compound, symmetry, method, remark, result
AgCs, "I4₁md, no. 109", the RPA on formation and cohesion (on r2SCAN's orbitals), -, formation energy by the RPA 0.11 eV per atom
CaAlF5, Cmcm, the RPA on formation and cohesion (on r2SCAN's orbitals), -, formation energy by the RPA -3.95 eV per atom; cohesive energy by the RPA 5.15 eV per atom
CoLaSi₂, "R3̄m, no. 166", the RPA on formation and cohesion (on r2SCAN's orbitals), from ferromagnetic hcp Co, formation energy by the RPA -0.67 eV per atom
clinopyroxene-type lithium metavanadate, -, the RPA on formation and cohesion (on r2SCAN's orbitals), -, formation energy by the RPA -2.39 eV per atom